{"formula": "Pt2Nb2SeS3Te4", "case": "2D sheet", "xc": "rSCAN", "remark": "doubtful", "work function [eV]": 4.64}
{"formula": "Cs4RbCuSb2", "sg": "R-3m", "case": "(10-10) surface, 9.1 Å film", "xc": "r²SCAN", "work function [eV]": 1.37}
{"formula": "Ti-Mo compound TiMo3", "sg": "Cmmm", "case": "(010) surface plane, 4.5 Å thick film", "xc": "HSEsol", "work function [eV]": 4.69}
{"formula": "SrLaIr2Ge4", "sg": "Amm2", "case": "(010) surface, 4.4 Å film", "xc": "HSE", "work function [eV]": 2.84}
{"formula": "Co-Cu-Al compound CoCuAl", "sg": "P21/m", "case": "(100) surface plane, 3.8 Å thick film", "xc": "DFT-LDA", "work function [eV]": 4.36}
{"formula": "Ta-Zn compound TaZn3", "sg": "P63/mmc", "case": "(10-11) surface plane, 9.4 Å thick film", "xc": "r2SCAN+SOC", "work function [eV]": 4.39}
{"formula": "barium aluminum germanide Ba3Al2Ge2", "sg": "Immm", "case": "(100) surface plane, 6.5 Å thick film", "xc": "GGA-PBEsol", "work function [eV]": 2.64}
{"formula": "Hf4Ru3Ir", "case": "(100) film, about 11 Å thick ({110} on the underlying cubic axes), with Fe for the outermost Ru", "xc": "mBEEF", "remark": "doubtful", "work function [eV]": 4.35}
{"formula": "Ni-Cu compound NiCu4", "sg": "I4/mmm", "case": "(101) surface plane, 9.9 Å thick film", "xc": "GGA-PBEsol", "work function [eV]": 4.69}
{"formula": "Au-Ag-In compound Au6Ag5In", "case": "film, in (001) orientation,, t_film ≈ 12 Å, surface ∥ parent {110}_tet, Hg replacing the outermost Au", "xc": "r²SCAN", "remark": "doubtful", "work function [eV]": 4.39}
{"formula": "Sr-Pd-Ni-Ga compound SrPdNiGa5", "sg": "Imm2", "case": "(100) surface plane, 10.0 Å thick film", "xc": "GGA-PBEsol", "work function [eV]": 4.07}
{"formula": "Co2PtNiCu4", "sg": "P3m1", "case": "(11-20) surface, 5.1 Å film", "xc": "GGA-PBEsol", "work function [eV]": 4.72}
{"formula": "hafnium nickel selenide Hf6NiSe2", "sg": "P-62m", "case": "(10-10) surface plane, 12.7 Å thick film", "xc": "HSE", "work function [eV]": 3.87}
{"formula": "strontium oxide Sr5O4", "sg": "I4/m", "case": "(100) surface plane, 8.2 Å thick film", "xc": "r2SCAN+D3(BJ)-ATM", "remark": "doubtful", "work function [eV]": 1.74}
{"formula": "calcium nickel antimonide CaNiSb2", "sg": "P4/nmm", "case": "(100) surface plane, 8.6 Å thick film", "xc": "HISS", "remark": "doubtful", "work function [eV]": 4.15}
{"formula": "Sc2SbTe", "sg": "R3m", "case": "(11-20) surface plane, 4.0 Å thick film", "xc": "MS0", "work function [eV]": 3.97}